DFT results

RbPbF₃ in R3c, no. 161 by r²SCAN+rVV10 → ρ 5.84 g/cm^3, formation energy with respect to competing phases 24 meV atom⁻¹, atomisation energy per atom 4.03 eV per atom
TiF4 in I4/mmm by optB86b-vdW → ρ 3.32 g/cm^3, formation energy with respect to competing phases 54 meV atom⁻¹ [measured: TiF4 (Pnma): density 2.798 g/cm³ (293.7 K)]
CaTm₅MgS₈ in Immm, no. 71 by DFT (PBEsol) → ρ 6.34 g/cm^3, formation energy with respect to competing phases 57 meV atom⁻¹, DOS at E_F 0.24 per eV per atom
Zn2AsSe in P-4m2 by DFT (r2SCAN) → ρ 5.32 g/cm^3, formation energy with respect to competing phases 135 meV atom⁻¹, atomisation energy per atom 2.49 eV per atom, DOS at E_F 0.25 per eV per atom
Ac₅Sn₃O in P6₃/mcm, no. 193 by r²SCAN+rVV10 → ρ 8.59 g/cm^3, formation energy with respect to competing phases 46 meV atom⁻¹, atomisation energy per atom 4.93 eV per atom, DOS at E_F 0.45 per eV per atom
Sn2SbTe3 in P-3m1 by DFT (r2SCAN) → ρ 6.49 g/cm^3, formation energy with respect to competing phases 102 meV atom⁻¹, atomisation energy per atom 2.76 eV per atom, DOS at E_F 0.58 per eV per atom
Ca₃Y₂C₁₀ in C2/m, no. 12 by DFT (r2SCAN) → ρ 3.11 g/cm^3, atomisation energy per atom 6.27 eV per atom, DOS at E_F 0.145 per eV per atom
Bi₄Ti₃O₁₂ in R3̄, no. 148 by r²SCAN+U → ρ 8.46 g/cm^3, formation energy with respect to competing phases 64 meV atom⁻¹ [measured: Bi4Ti3O12 (phase not stated): density 7.85 g/cm³ (298 K, orthorhombic crystals)]
K2NiP2 in Cmcm by DFT (r2SCAN) → ρ 2.71 g/cm^3, formation energy with respect to competing phases -35 meV atom⁻¹, atomisation energy per atom 3.21 eV per atom
GeSiTe in Cmcm by r²SCAN+D4 → ρ 4.69 g/cm^3, formation energy with respect to competing phases 54 meV atom⁻¹, DOS at E_F 0.05 per eV per atom
LaSmTa₂O₈ in P2, no. 3 by DFT (r2SCAN) → ρ 8.10 g/cm^3, formation energy with respect to competing phases 7 meV atom⁻¹
Bi₃SbO₇ in P1̄, no. 2 by DFT (r2SCAN) → ρ 8.65 g/cm^3, formation energy with respect to competing phases -13 meV atom⁻¹, atomisation energy per atom 4.09 eV per atom
Nd₂PdPtO₅ in P2/m, no. 10 by DFT (r2SCAN) → ρ 9.11 g/cm^3, formation energy with respect to competing phases -12 meV atom⁻¹
YVO4 in I41/amd by r²SCAN+U → ρ 4.24 g/cm^3, formation energy with respect to competing phases -194 meV atom⁻¹ [measured: density 4.22 g/cm³ (298 K)]
SnMo₂O₈ in C2, no. 5 by vdW-DF3-opt2 → ρ 5.12 g/cm^3, formation energy with respect to competing phases 90 meV atom⁻¹
LaTeS in P4/nmm, no. 129 by DFT (r2SCAN) → ρ 6.03 g/cm^3, formation energy with respect to competing phases 82 meV atom⁻¹, atomisation energy per atom 4.93 eV per atom, DOS at E_F 0.22 per eV per atom
Ba₃ReN₃ in P6₃/m, no. 176 by DFT (r2SCAN) → ρ 6.37 g/cm^3, formation energy with respect to competing phases 12 meV atom⁻¹, atomisation energy per atom 4.81 eV per atom, DOS at E_F 0.59 per eV per atom
Sc₂NbRu₃ in Cmmm, no. 65 by DFT (r2SCAN) → ρ 8.35 g/cm^3, formation energy with respect to competing phases 7 meV atom⁻¹, atomisation energy per atom 6.19 eV per atom, DOS at E_F 0.28 per eV per atom
TcAlSi in P4/nmm, no. 129 by DFT (r2SCAN) → ρ 6.33 g/cm^3, formation energy with respect to competing phases -127 meV atom⁻¹, atomisation energy per atom 5.52 eV per atom
LiAl2AsS2 in I-4m2 by DFT (r2SCAN) → ρ 2.67 g/cm^3, formation energy with respect to competing phases 47 meV atom⁻¹, atomisation energy per atom 4.07 eV per atom
BeRe2O8 in P-3m1 by vdW-DF3-opt2 → ρ 5.51 g/cm^3, formation energy with respect to competing phases 33 meV atom⁻¹
Li₂La₂Pr₄Ga in Amm2, no. 38 by DFT (r2SCAN) → ρ 5.30 g/cm^3, formation energy with respect to competing phases 109 meV atom⁻¹, DOS at E_F 0.91 per eV per atom
PdAu2Te6 in P-31m by r²SCAN+rVV10 → ρ 9.22 g/cm^3, formation energy with respect to competing phases 7 meV atom⁻¹, atomisation energy per atom 3.17 eV per atom, DOS at E_F 0.51 per eV per atom
Zr₂CI₂ in P3m1, no. 156 by r²SCAN+D4 → ρ 6.42 g/cm^3, formation energy with respect to competing phases 26 meV atom⁻¹, DOS at E_F 0.07 per eV per atom
(SF₃)(BF₄) in I222, no. 23 by r²SCAN+rVV10 → ρ 1.67 g/cm^3, formation energy with respect to competing phases 25 meV atom⁻¹, atomisation energy per atom 4.06 eV per atom
Sc₅O₄N in I4/m, no. 87 by DFT (r2SCAN) → ρ 4.53 g/cm^3, formation energy with respect to competing phases 44 meV atom⁻¹, DOS at E_F 0.36 per eV per atom
MgIrIn₂ in Fm3̄m, no. 225 by DFT (r2SCAN) → ρ 10.22 g/cm^3, formation energy with respect to competing phases 191 meV atom⁻¹, atomisation energy per atom 3.55 eV per atom, DOS at E_F 0.32 per eV per atom
OsB in P6̄m2, no. 187 by DFT (r2SCAN) → ρ 16.18 g/cm^3, formation energy with respect to competing phases -16 meV atom⁻¹, atomisation energy per atom 7.42 eV per atom, DOS at E_F 0.24 per eV per atom
(BF₃)₃(OF₂)₂ in C2, no. 5 by r²SCAN+rVV10 → ρ 2.25 g/cm^3, formation energy with respect to competing phases 34 meV atom⁻¹, atomisation energy per atom 3.98 eV per atom
La₂Th₃Sn₃B in P6₃/mcm, no. 193 by DFT (r2SCAN) → ρ 8.42 g/cm^3, formation energy with respect to competing phases 23 meV atom⁻¹, atomisation energy per atom 5.31 eV per atom, DOS at E_F 0.50 per eV per atom
CdZnGeSiAs₄ in I4̄, no. 82 by DFT (r2SCAN) → ρ 5.15 g/cm^3, formation energy with respect to competing phases 10 meV atom⁻¹, atomisation energy per atom 3.03 eV per atom
FeAl2Si in P42/mnm by DFT (r2SCAN) → ρ 3.87 g/cm^3, formation energy with respect to competing phases 84 meV atom⁻¹, atomisation energy per atom 4.28 eV per atom, DOS at E_F 0.27 per eV per atom